When Ru7Pt (Fmm2) (-1% uniaxial strain along [010]) is calculated with DFT-PBEsol, the volume is 13 Å³ per atom.

We ran DFT (r2SCAN) on Al2CoNi2FeMn2 (P-4m2, tetragonal) (lattice parameters set to Mn2FeIr2CoAl2 values) (remark: doubtful: the run may have ended in a false, metastable or unconverged electronic or spin state) and found that its density of states within about 0.2 eV of the Fermi level is 0.659 states/eV per atom, its spin polarisation near the Fermi level is -44.19 % and its largest spin moment on one atom is 3.675 μB.